1. amorphous InGaZnO_x (In/Ga/Zn molar ratio 1/3/2), O atom (bonded to 1 Ga and 3 Zn; 2.64 Å from the defect) at interstitial H (charge -1; as a hydroxyl; nearest metals Zn at 2.4 Å, Zn at 2.4 Å, Zn at 2.4 Å, Ga at 2.6 Å and In at 2.7 Å): LAK on r²SCAN geometries (remark: such values missed their lab check; a learned potential made the glass; metals trap two of the electrons, and in HSE06 such forms are almost never as stable as charge +1; includes a lasting rearrangement of the glass) quadrupole coupling C_Q of ¹⁷O -1.06 MHz
2. amorphous In-Ga-Zn oxide (In:Ga:Zn = 2:1:1), O atom (bonded to 2 In and 2 Zn; 2.49 Å from the defect) at an O vacancy with one H 2.6 Å away (charge -1; as H on metal; the missing O was bonded to 1 In, 1 Ga and 2 Zn; the metals nearest to the vacant site are Ga at 1.6 Å, In at 1.7 Å, Zn at 2.2 Å, Zn at 2.3 Å and Zn at 3.6 Å): LAK on r²SCAN geometries (remark: such values missed their lab check; a learned potential made the glass; metals trap two of the electrons, and in HSE06 such forms are almost never as stable as charge +1) quadrupole coupling C_Q of ¹⁷O 2.77 MHz
3. non-crystalline In-Ga oxide of metal composition In:Ga = 1:5, O atom (bonded to 3 Ga; 2.68 Å from the defect) at interstitial H (charge -1; as a hydroxyl; nearest metals Ga at 2.4 Å, Ga at 2.5 Å, Ga at 2.5 Å, Ga at 2.7 Å and Ga at 2.8 Å): r2SCAN meta-GGA (remark: such values missed their lab check; a learned potential made the glass; metals trap two of the electrons, and in HSE06 such forms are almost never as stable as charge +1) quadrupole coupling C_Q of ¹⁷O 6.51 MHz, field-gradient asymmetry η 0.44
4. amorphous Ga-Zn oxide (Ga:Zn = 5:1), O atom (bonded to 3 Ga at 1.85 to 2.02 Å), defect-free, quenched sample 8: HSE06 on r²SCAN geometries (remark: such values missed their lab check; a learned potential made the glass) quadrupole coupling C_Q of ¹⁷O 4.80 MHz
5. amorphous In-Ga-Zn oxide (In:Ga:Zn = 2:3:1), O atom (bonded to 2 In and 1 Ga; 3.23 Å from the defect) at an O vacancy (charge 0; the missing O was bonded to 3 In; nearest metals In at 1.8 Å, In at 2.0 Å, In at 2.5 Å, Zn at 3.4 Å and Ga at 3.5 Å): LAK on r²SCAN geometries (remark: such values missed their lab check; a learned potential made the glass) quadrupole coupling C_Q of ¹⁷O 4.86 MHz
6. non-crystalline In-Zn oxide of metal composition In:Zn = 1:5, O atom (bonded to 2 In and 2 Zn; 3.99 Å from the defect) at interstitial H (charge -1; as H on metal; nearest metals In at 1.8 Å, Zn at 1.8 Å, Zn at 2.8 Å, Zn at 2.9 Å and Zn at 3.0 Å): LAK on r²SCAN geometries (remark: such values missed their lab check; a learned potential made the glass; usually not the lowest form at this charge) quadrupole coupling C_Q of ¹⁷O -2.18 MHz
7. amorphous InGaZnO_x (In/Ga/Zn molar ratio 1/2/1), O atom (bonded to 1 In, 1 Ga and 1 Zn; 3.40 Å from the defect) at interstitial H (charge +1; as a hydroxyl; nearest metals Zn at 2.4 Å, Ga at 2.4 Å, In at 2.6 Å, In at 2.6 Å and In at 2.7 Å): LAK on r²SCAN geometries (remark: such values missed their lab check; a learned potential made the glass) quadrupole coupling C_Q of ¹⁷O 2.72 MHz
8. non-crystalline In-Ga oxide of metal composition In:Ga = 2:1, O atom (bonded to 1 In and 2 Ga at 1.85 to 2.17 Å), defect-free, quenched sample 6: HSE06 on r²SCAN geometries (remark: such values missed their lab check; a learned potential made the glass) quadrupole coupling C_Q of ¹⁷O 6.11 MHz
9. non-crystalline In-Ga oxide of metal composition In:Ga = 1:2, O atom (bonded to 1 In and 2 Ga; 3.55 Å from the defect) at interstitial H (charge -1; as H on metal; nearest metals Ga at 1.5 Å, In at 2.7 Å, Ga at 2.8 Å, Ga at 3.5 Å and Ga at 3.6 Å): r2SCAN meta-GGA (remark: such values missed their lab check; a learned potential made the glass; usually not the lowest form at this charge; includes a lasting rearrangement of the glass) quadrupole coupling C_Q of ¹⁷O 5.05 MHz, field-gradient asymmetry η 0.27
10. non-crystalline Ga-Zn oxide of metal composition Ga:Zn = 1:2, O atom (bonded to 1 Ga and 3 Zn; 3.20 Å from the defect) at an O vacancy holding one H (charge +1; as H on metal; the missing O was bonded to 3 Ga; nearest metals Ga at 1.8 Å, Ga at 1.9 Å, Ga at 2.5 Å, Zn at 3.4 Å and Zn at 3.6 Å): LAK on r²SCAN geometries (remark: such values missed their lab check; a learned potential made the glass; includes a lasting rearrangement of the glass) quadrupole coupling C_Q of ¹⁷O -2.29 MHz
11. non-crystalline In-Zn oxide of metal composition In:Zn = 1:2, O atom (bonded to 4 Zn; 3.10 Å from the defect) at an O vacancy holding one H (charge +1; as H on metal; the missing O was bonded to 4 Zn; nearest metals Zn at 1.9 Å, Zn at 1.9 Å, Zn at 2.0 Å, Zn at 2.5 Å and Zn at 3.5 Å): r2SCAN meta-GGA (remark: such values missed their lab check; a learned potential made the glass; the sign means little, as η is near 1) quadrupole coupling C_Q of ¹⁷O 2.01 MHz, field-gradient asymmetry η 0.98
12. non-crystalline Ga-Zn oxide of metal composition Ga:Zn = 1:1, O atom (neighbours Ga at 1.82 Å (which has 4 O), Zn at 1.93 Å (4 O), Zn at 1.97 Å (3 O); 3.02 Å from the defect) at interstitial H (charge -1; as H on metal; nearest metals Zn at 1.6 Å, Zn at 1.8 Å, Ga at 2.8 Å, Zn at 2.9 Å and Zn at 2.9 Å): r2SCAN meta-GGA (remark: such values missed their lab check; a learned potential made the glass; usually not the lowest form at this charge; the sign means little, as η is near 1) quadrupole coupling C_Q of ¹⁷O 4.21 MHz, field-gradient asymmetry η 0.93
13. amorphous InGaZnO_x (In/Ga/Zn molar ratio 5/1/6), O atom (bonded to 2 In and 2 Zn; 3.05 Å from the defect) at interstitial H (charge -1; as a hydroxyl; nearest metals In at 2.6 Å, In at 2.6 Å, In at 2.6 Å, Ga at 2.7 Å and Zn at 2.9 Å): LAK on r²SCAN geometries (remark: such values missed their lab check; a learned potential made the glass; it may ionize in a larger cell; metals trap two of the electrons, and in HSE06 such forms are almost never as stable as charge +1; includes a lasting rearrangement of the glass) quadrupole coupling C_Q of ¹⁷O 2.62 MHz
14. Ga₂O₃ in the amorphous phase, O atom (bonded to 2 Ga; 3.13 Å from the defect) at an O vacancy holding one H (charge -1; as H on metal; the missing O was bonded to 3 Ga; nearest metals Ga at 1.5 Å, Ga at 1.8 Å, Ga at 2.2 Å, Ga at 3.3 Å and Ga at 3.4 Å): HSE06 on r²SCAN geometries (remark: such values missed their lab check; a learned potential made the glass; metals trap two of the electrons) quadrupole coupling C_Q of ¹⁷O 5.76 MHz
15. non-crystalline Ga-Zn oxide of metal composition Ga:Zn = 2:1, O atom (bonded to 1 Ga and 2 Zn at 1.82 to 2.00 Å), defect-free, quenched sample 7: r2SCAN meta-GGA (remark: such values missed their lab check; a learned potential made the glass) quadrupole coupling C_Q of ¹⁷O -3.68 MHz, field-gradient asymmetry η 0.71
16. amorphous In-Ga-Zn oxide (In:Ga:Zn = 3:2:1), O atom (bonded to 4 In and 1 Zn at 2.20 to 2.40 Å), defect-free, quenched sample 3: r2SCAN meta-GGA (remark: such values missed their lab check; a learned potential made the glass) quadrupole coupling C_Q of ¹⁷O -1.73 MHz, field-gradient asymmetry η 0.28